First-principles data

1. Fe on Ga's site with added H near the interface of amorphous SiO2 on amorphous InGaZnO4 (model 2), 4.1 Å into the amorphous InGaZnO4 from interface 1: HSE (remark: one site in one model; this method missed its lab check) isotropic part of the 57Fe hyperfine tensor at the atom with the largest spin, charge state +2 -22.9 MHz